Computed values

clean Cu(111) vs. SiOCH modelled as methylated a-SiO₂ with 2.8 Si-CH₃/nm² and 1.4 OH/nm², initial uptake of bis(cyclopentadienyl)dimethylhafnium with no inhibitor, 10 Pa precursor partial pressure
functional: transition-state theory on rev-vdW-DF2//r2SCAN+rVV10 (no better than guessing on published processes)
remark: this method missed its lab check on sticking probabilities; first steps on ideal surfaces, not a film's selectivity; one patch of a glass that a learned potential made; the limits are for a further step that takes 1 s or no time; the slab may have a lower form; this approach missed its lab check on selectivity; uptake on Cu(111) may be too high
log10 uptake-rate ratio, Cu(111) over SiOCH, at 150 °C (lower bound): -8.4
log10 uptake-rate ratio, Cu(111) over SiOCH, at 250 °C (lower bound): -6.8
log10 uptake-rate ratio, Cu(111) over SiOCH, at 350 °C (lower bound): -5.5
upper limit of the common logarithm of the uptake rate on Cu(111) divided by that on SiOCH, 150 °C: -2.7
upper limit of the common logarithm of the uptake rate on Cu(111) divided by that on SiOCH, 250 °C: -2.0
upper limit of the common logarithm of the uptake rate on Cu(111) divided by that on SiOCH, 350 °C: -1.5